Computed values

Crystal	Symmetry	Method	Result
Fe(SCN)2	C2/m	r²SCAN+rVV10	⟨μ_spin(Fe)⟩ including induced moments 4 μB
Li4MnCl6F	I-4m2	r²SCAN+U	⟨μ_spin(Mn)⟩ including induced moments 4 μB
V4Rh5Pt4	I4/m	r2SCAN	⟨μ_spin(V)⟩ including induced moments 0.63 μB
Tc(HF2)F4	P-1	r²SCAN+rVV10	⟨μ_spin(Tc)⟩ including induced moments 2 μB
LiPtF6	R-3	r2SCAN	⟨μ_spin(Pt)⟩ including induced moments 0.99 μB
BaAc2MnS5	I4/mcm	r²SCAN+rVV10	⟨μ_spin(Mn)⟩ including induced moments 5 μB
bonattite (CuSO4·3H2O)	-	r²SCAN+U	⟨μ_spin(Cu)⟩ including induced moments 1 μB
GdSeBr	Pmmn	r²SCAN+rVV10	⟨μ_spin(Gd)⟩ including induced moments 7 μB